Computed values

We ran TASK on orthorhombic Ti3MoSi4 [Cmc2_1] and found that its N(E) within ~0.4 eV of EF is 0.526 states/eV per atom.
When SrCaPd2Ag2 [Imm2] is calculated with hybrid DFT (HSE06), the N(E) within ~0.4 eV of EF is 0.270 states/eV per atom, the Voigt–Reuss–Hill shear modulus is 26.66 GPa, the aggregate Young's modulus Y (VRH) is 70.58 GPa, the formation energy referenced to the Imma phases of CaPdAg and SrPdAg is 2.251 meV atom⁻¹, the Poisson's ratio (Hill) is 0.324 and the vL (polycrystal) is 3.776 km/s.
We ran mBEEF on monoclinic HfZr3CN2 [C2] and found that its N(E) within ~0.4 eV of EF is 0.489 states/eV per atom.
We ran hybrid DFT (HSE06) on a neutral V_Sr center in tetragonal Sr2FeAlO6 [P4/mmm] (supercell size: 40 atoms) and found that its N(E) within ~0.4 eV of EF is 0.188 states/eV per atom, its spin polarisation in the vicinity of the Fermi level is -70.92 % and its largest on-site spin moment is 3.091 μB.
When PtAs [P-3m1] is calculated with N12, the N(E) within ~0.4 eV of EF is 0.409 states/eV per atom.
We ran DFT-LDA on trigonal Hf2VS4Se2 [P-3m1] and found that its N(E) within ~0.4 eV of EF is 0.308 states/eV per atom, its spin polarisation in the vicinity of the Fermi level is 61.24 % and its largest on-site spin moment is 1.154 μB.
We ran revTPSS on cubic HfIr3 [Pm-3m] (remark: doubtful) and found that its N(E) within ~0.4 eV of EF is 0.706 states/eV per atom.
We ran DFT (PBEsol) on hexagonal Co4Ni3Pd [P-6m2] and found that its N(E) within ~0.4 eV of EF is 1.118 states/eV per atom, its spin polarisation in the vicinity of the Fermi level is -69.14 %, its largest on-site spin moment is 1.702 μB, its orbital magnetic moment of the most magnetic element is 0.067 μB and its formation energy referenced to the P-6m2 phases of CoNi and CoPd is 13.57 meV atom⁻¹.
We ran r2SCAN+rVV10 on a neutral V_Ca center in tetragonal CaRu2P2 [I4/mmm] (supercell size: 25 atoms) and found that its N(E) within ~0.4 eV of EF is 0.354 states/eV per atom.
When a Si_Ga center in tetragonal AuZn4Ga [P4/mmm] (1 out of 4) is calculated with DFT (PBEsol), the N(E) within ~0.4 eV of EF is 0.244 states/eV per atom.
When a neutral N vacancy (next to 3 Hf and 3 Nb) in HfNb2VN4 [P3m1] (32-atom cell) is calculated with WC, the N(E) within ~0.4 eV of EF is 0.397 states/eV per atom.
When a neutral C_i center in tetragonal YRhNiB2C [I-4m2] (supercell size: 30 atoms) is calculated with DFT (PBEsol), the N(E) within ~0.4 eV of EF is 0.286 states/eV per atom.